Simulation summary

monoclinic HfO$_{2}$, oxygen vacancy, charge -2, spin 1, on the O site with 4 Hf at a mean 2.20 Å, about C1 symmetry, nucleus: O with 4 Hf at 2.12 to 2.25 Å, 2.25 Å from the atom with the most spin by DFT-HSE06 (remark: the ground state is unsure) → ¹⁷O isotropic hyperfine coupling constant -5.85 MHz, anisotropic ¹⁷O hyperfine coupling constant b (A∥ = a + 2b) -2.47 MHz, ¹⁷O quadrupolar coupling constant C$_{Q}$ -0.72 MHz, electric field gradient asymmetry parameter 0.30, Voronoi spin population of the atom 0.124 electrons, site-projected net spin of s character (PAW sphere) 0.001 electrons
InGaZnO4 in P2/m, Mg on Zn's site next to a vacancy of Zn, Ga and Zn ordered in rows, charge -1, spin 1/2, about C1 symmetry, nucleus: O with 3 In at 2.09 to 2.10 Å, 3.08 Å from the atom with the most spin by r2SCAN on HSE06 geometries (remark: this charge is never the stable one; in a test radical the isotropic part was over 25% off the all-electron value) → ¹⁷O isotropic hyperfine coupling constant -15.8 MHz, anisotropic ¹⁷O hyperfine coupling constant b (A∥ = a + 2b) -12.1 MHz
α-quartz SiO$_{2}$, oxygen vacancy, charge +1, spin 1/2, about C1 symmetry, nucleus: O with 2 Si at 1.61 to 1.62 Å, 1.62 Å from the atom with the most spin, the highest in isotropic coupling's size of 3 such by PBEsol on HSE06 geometries (remark: this charge is never the stable one) → ¹⁷O isotropic hyperfine coupling constant -97.4 MHz, anisotropic ¹⁷O hyperfine coupling constant b (A∥ = a + 2b) -8.21 MHz, ¹⁷O quadrupolar coupling constant C$_{Q}$ -5.13 MHz, Voronoi spin population of the atom 0.063 electrons
bixbyite In$_{2}$O$_{3}$ in Ia$\bar{3}$, no. 206, nitrogen incorporated on the oxygen sublattice, charge 0, spin 1/2, about C1 symmetry, nucleus: O with 4 In at 2.17 to 2.21 Å, 2.84 Å from the atom with the most spin by DFT-HSE06 → ¹⁷O isotropic hyperfine coupling constant -10.4 MHz, anisotropic ¹⁷O hyperfine coupling constant b (A∥ = a + 2b) -6.34 MHz, ¹⁷O quadrupolar coupling constant C$_{Q}$ 0.96 MHz, electric field gradient asymmetry parameter 0.06, Voronoi spin population of the atom 0.035 electrons, site-projected net spin of s character (PAW sphere) 0.002 electrons
theta-Al$_{2}$O$_{3}$, nitrogen incorporated on the oxygen sublattice, charge 0, spin 1/2, on the O site with 3 Al at a mean 1.79 Å, about Cs symmetry, nucleus: O with 4 Al at 1.79 to 2.00 Å, 2.86 Å from the atom with the most spin, mean of 2 alike by DD-PBE0 on HSE06 geometries → ¹⁷O isotropic hyperfine coupling constant -0.97 MHz, anisotropic ¹⁷O hyperfine coupling constant b (A∥ = a + 2b) -1.23 MHz, ¹⁷O quadrupolar coupling constant C$_{Q}$ -0.93 MHz, Voronoi spin population of the atom 0.005 electrons
hafnon (HfSiO$_{4}$), oxygen–silicon divacancy, charge -3, spin 1/2, about Cs symmetry, nucleus: O with 1 Si at 1.60 Å and 2 Hf at 2.11 to 2.25 Å, 5.74 Å from the atom with the most spin by DD-PBE0 on HSE06 geometries → ¹⁷O isotropic hyperfine coupling constant -13.6 MHz, anisotropic ¹⁷O hyperfine coupling constant b (A∥ = a + 2b) -0.98 MHz, ¹⁷O quadrupolar coupling constant C$_{Q}$ -2.78 MHz, Voronoi spin population of the atom 0.007 electrons